LAK on r²SCAN geometries gives an O atom (bonded to 1 In and 3 Zn at 2.00 to 2.18 Å) in amorphous InGaZnO4 quenched at 3 K/ps (no defects, quench #5) (remark: such values missed their lab check; a learned potential made the glass) a quadrupole coupling C_Q of ¹⁷O of 2.38 MHz.